PET-OMat-S (machine-learned potential) run on tetragonal CaCu2As2 (I4/mmm, tetragonal) finished: heat of formation = -0.5 eV per atom
r2SCAN+rVV10 run on trigonal MgAl2Ge2 (P-3m1, trigonal) finished: average DOS within approximately ±0.2 eV of the Fermi level = 0.096 states/eV per atom
WC run on Mg3HgTe4 (P-43m), +3% uniaxial strain along [001] finished: softest optical mode frequency at q = 0 (negative if unstable) = 30.64 cm^-1
PBEsol run on Sc3YAlN5 (I4mm) finished: volume per atom = 11 A^3/atom
PET-OMat-S (machine-learned potential) run on trigonal CoNiCuGa2 (P3m1, trigonal) (remark: without LO-TO splitting) finished: ω_max(Γ) = 290 cm^-1
r2SCAN run on orthorhombic RbAuSeS (Pmc21, orthorhombic) finished: highest Γ-point phonon frequency of the simulation cell = 315.2 cm^-1, mixing energy relative to RbAuS2 and RbAuSe2 in the P4/mbm structure = 3.475 meV/atom
EAM (force field) run on orthorhombic AlMo5 (Cmmm, orthorhombic) finished: B_0 = 198 GPa
PBEsol run on Nb2PtAl3 (P63/mmc) finished: average DOS within approximately ±0.4 eV of the Fermi level = 0.422 states/eV per atom, Hill shear modulus = 108.5 GPa, aggregate Young's modulus Y (VRH) = 270.8 GPa, C11 = 315.2 GPa, C12 = 85.12 GPa, C13 = 118.3 GPa
MACE-MPA-0 (machine-learned potential) run on triclinic Li2Sn2BrCl5 (P1, triclinic) finished: volume per atom = 27 A^3/atom
PBEsol+SOC run on cubic InGe (Fd-3m, cubic) (remark: doubtful) finished: mean carrier speed at the Fermi energy = 9.988 10⁵ m/s
r2SCAN run on Sc4AlGa3 (Cm), at 10 GPa finished: a-axis lattice constant = 6.768 Å, b-axis lattice constant = 8.075 Å, c = 5.447 Å, density ρ = 4.868 g/cm³, average nearest-neighbor distance = 2.658 Å, minimum distance from Al to its nearest neighbors = 2.548 Å
r2SCAN run on K2RbSc3Se6 (Cm) finished: heat of formation = -1.9 eV per atom
HSE06 run on monoclinic CsCuAlF6 (C2, monoclinic) finished: volume per atom = 17 A^3/atom
vdW-DF-C09 run on monoclinic Ti4Mo (C2/m, monoclinic) finished: average DOS within approximately ±0.2 eV of the Fermi level = 1.375 states/eV per atom
HSEsol run on BaSrCuO2Se (I4/mmm), +1.5% biaxial strain in the (001) plane (remark: without LO-TO splitting) finished: ω_max(Γ) = 448 cm^-1
r2SCAN run on V2Sn (I4/mmm), at 6 GPa finished: (V − V_0)/V_0 = -3.432 %